Calculated properties

- cubic Cu (copper) in Fm-3m, Bi impurity on the (111) surface, unreconstructed Cu(557), A steps ({100} microfacets), 12.4 Å wide terraces, 1 Bi atom per 7.6 Å of step edge, with respect to Bi replacing a first-layer Cu atom in the middle of the terrace: RPBE on rescaled PBEsol geometries (remark: not checked against measurements) site energy (in place of a step-edge Cu atom) -0.41 eV, site energy (in place of a top-layer Cu atom at the step's foot) 0.46 eV, site energy (attached to the step as an adatom, with the extra Cu atom at the bulk's energy) -0.32 eV, site energy (as an adatom on the terrace, with the extra Cu atom at the bulk's energy) 0.30 eV
- hexagonal Ru (elemental ruthenium) in P6_3/mmc, Mn impurity on the (0001) surface, B ledge (close-packed, triangular-microfacet riser) in an alternating A/B step train on the (01-19) vicinal plane, not reconstructed, 10.5 Å mean terrace width, one Mn for each 8.1 Å of ledge, vs. Mn occupying an outermost-layer Ru lattice site in the middle of the terrace: PBEsol (remark: not checked against measurements) site energy (in place of a step-edge Ru atom) -0.15 eV, site energy (in place of a top-layer Ru atom at the step's foot) 0.14 eV, site energy (attached to the step as an adatom, with the extra Ru atom at the bulk's energy) 0.17 eV, site energy (as an adatom on the terrace, with the extra Ru atom at the bulk's energy) 0.86 eV